{"formula": "In3NPSb", "sg": "Cm, #8", "xc": "PET-OMAD-S (machine-learned potential)", "atomic volume [Å^3/atom]": 24.4}
{"formula": "MoWTe4", "sg": "Cmm2, #35", "case": "ultrathin sheet, layer count 3", "xc": "r²SCAN+rVV10", "ionization energy [eV]": 4.98}
{"formula": "BaLa2Co", "sg": "P-3m1", "case": "(10-10) surface, 10.5 Å film", "xc": "HSE06", "remark": "doubtful: it includes the strain energy of another functional's geometry", "surface energy σ [J/m²]": 0.52}
{"formula": "Nb5Pt4Cu", "sg": "P4/mmm", "case": "(110) surface, 5.9 Å film", "xc": "PBEsol", "electron work function [eV]": 4.40}
{"formula": "Mo4WS10", "sg": "Cm, #8", "case": "ultrathin sheet, 1-layer-thick film", "xc": "BEEF-vdW", "ionization energy [eV]": 6.22}
{"formula": "ZnNiFe2N", "sg": "P4/mmm, #123", "xc": "vdW-DF-cx", "density of states N(E) averaged over approximately E_F ± 0.4 eV [states/eV per atom]": 0.829, "spin polarization near the Fermi level [%]": -30.68, "largest local spin magnetic moment μ_spin [μB]": 1.986}
{"formula": "Ga4Zr8BC3", "sg": "R-3m, #166", "xc": "PET-OMAD-S (machine-learned potential)", "elastic stiffness coefficient c44 [GPa]": 80.69, "highest zone-center phonon frequency of the computed cell [cm^-1]": 629.5, "Zr2GaC–Zr2GaB mixing energy (R-3m endmembers as reference) [meV atom⁻¹]": 0.694, "Poisson's ratio from the Hill-averaged bulk and shear moduli": 0.247, "polycrystalline longitudinal sound velocity [km s⁻¹]": 5.721, "transverse sound velocity v_t of the polycrystalline aggregate [km s⁻¹]": 3.315}
{"formula": "NiCoScGe2", "sg": "I-4m2, #119", "case": "(100) facet, t_film = 3.8 Å", "xc": "HSE06", "remark": "doubtful", "electron work function [eV]": 4.20}
{"formula": "Zr3TaSi2", "sg": "Fmm2", "case": "(110) surface, 11.3 Å film", "xc": "rMS-RPBEl", "density of states N(E) averaged over approximately E_F ± 0.2 eV [states/eV per atom]": 0.703}
{"formula": "W4C3", "sg": "I4/mmm", "case": "N substituting for C (site 2 of 2), 1 in 15", "xc": "HSE06", "density of states N(E) averaged over approximately E_F ± 0.4 eV [states/eV per atom]": 0.298}
{"formula": "Rh2Ru", "sg": "P-3m1, #164", "xc": "BLYP", "density of states N(E) averaged over approximately E_F ± 0.2 eV [states/eV per atom]": 1.108, "mean Fermi velocity ⟨v_F⟩ [10⁵ m/s]": 5.375}
{"formula": "GaAl2As3", "sg": "Cmc21", "xc": "HSE06", "atomic volume [Å^3/atom]": 22.9}